monoclinic HfO2, Ti_i defect, charge +3, spin 1/2, about C1 symmetry, nucleus: Hf with 7 O at 2.02 to 2.28 Å, 3.44 Å from the atom with the most spin by PBEsol on HSE06 geometries → ∫(ρ↑ − ρ↓) dV over the atom's Voronoi cell 0.004 electrons
amorphous indium-zinc oxide (1:2 In:Zn), In atom (neighbours O at 2.04, 2.05, 2.15 and 2.15 Å; nearest metal In at 2.86 Å; 4.06 Å from the defect) at an O vacancy (charge +1; the missing O was bonded to 2 In and 2 Zn; nearest metals Zn at 2.1 Å, Zn at 2.2 Å, In at 2.3 Å, In at 2.6 Å and Zn at 3.3 Å) by LAK on r2SCAN geometries (remark: not checked against measurements; a learned potential made the glass; it may ionize in a larger cell; the isotropic part lacks core polarization; this form is never the stable one in HSE06) → ¹¹⁵In hyperfine tensor average (A_xx + A_yy + A_zz)/3 1228 MHz, smallest-magnitude principal value of the ¹¹⁵In hyperfine tensor 1177 MHz, principal value of A(¹¹⁵In) with the second-largest magnitude 1186 MHz, largest-magnitude eigenvalue of the In-115 hyperfine matrix 1321 MHz
C-for-S substitution in a suspended 2H Janus WSSe monolayer by HSE06 (remark: such sites, shapes and spins missed their lab check) → total spin moment, charge state -1 1 μ_B, separation between the C atom and its closest neighbour, W, for q = -1 2.04 Å, q_Bader(C), charge state -1 -1.10 e, total spin moment, charge state -2 0.0 μ_B, separation between the C atom and its closest neighbour, W, for q = -2 2.01 Å, q_Bader(C), charge state -2 -1.20 e
zinc-blende BP, Mo_B defect, [defect] = 1×10²⁰ cm⁻³, q = -1, ignoring scattering from mobile carriers by HSE06 (partly with r2SCAN force constants) + T-matrix and Boltzmann transport (remark: the same calculation in r2SCAN missed its lab check on dopants that give free carriers; from a small supercell, whose images affect the defect strongly) → average inverse relaxation time for phonon-defect scattering at 1.5 THz (force-constant change ΔK only) 0.087 ns⁻¹, average inverse relaxation time for phonon-defect scattering at 2 THz (force-constant change ΔK only) 0.28 ns⁻¹, average inverse relaxation time for phonon-defect scattering at 3 THz (force-constant change ΔK only) 1.5 ns⁻¹, average inverse relaxation time for phonon-defect scattering at 4 THz (force-constant change ΔK only) 5.1 ns⁻¹, average inverse relaxation time for phonon-defect scattering at 6 THz (force-constant change ΔK only) 140 ns⁻¹, average inverse relaxation time for phonon-defect scattering at 8 THz (force-constant change ΔK only) 180 ns⁻¹
amorphous indium-gallium oxide (3:1 In:Ga), In atom (with a share of the trapped electrons; neighbours O at 2.12, 2.22, 2.24, 2.27 and 2.61 Å; nearest metal In at 2.79 Å; 5.37 Å from the defect) at an O vacancy holding one H (charge -1; as H on metal; the missing O was bonded to 3 In and 1 Ga; nearest metals Ga at 1.6 Å, In at 2.3 Å, In at 2.6 Å, In at 3.0 Å and In at 3.6 Å) by r²SCAN (remark: not checked against measurements; a learned potential made the glass; it may ionize in a larger cell; metals trap two of the electrons, and in HSE06 such forms are almost never as stable as charge +1; without the cell's charged background, about 0.2 eV higher per unit of positive charge; with the core hole its sign may differ) → ΔE_B(In 1s, initial state) with respect to the pristine-film In average 0.26 eV, initial-state contribution to the In 1s binding energy shift, referenced to the same atom with no defect present -0.28 eV
Al-for-N substitution in the TiN(001)/a-HfO2/TiN(001) stack (excess O: 5.2 nm⁻²), d = 0.7 Å from the electrode's outermost plane, interface 1, 1 Hf + 5 Ti coordination, 8.6×10¹³ cm^-2 by PBEsol (remark: one site in one model; the defect moves or rebonds away from this site; includes another atom's leaving its site; includes a wider rearrangement of the stack; not checked against measurements) → formation energy at the electrode's Fermi level (against fcc Al and N2 molecules) -0.05 eV
the gas-phase dissociative ionization e⁻ + AlH3(NMe3) → AlH3⁺ + NMe3 + 2 e⁻ by CCSD(T)//ωB97X-D3(BJ) (remark: not checked against measurements) → thermodynamic energy threshold E_thr at 0 K 11.87 eV
amorphous In-Ga-Zn oxide (In:Ga:Zn = 4:1:1), O atom (bonded to 3 In and 1 Zn; 3.12 Å from the defect) at interstitial H (charge -1; as H on metal; nearest metals In at 1.8 Å, In at 2.0 Å, In at 2.9 Å, In at 3.0 Å and Ga at 3.0 Å) by LAK on r2SCAN geometries (remark: such values missed their lab check; a learned potential made the glass; usually not the lowest form at this charge) → ¹⁷O QCC (C_Q) 2.59 MHz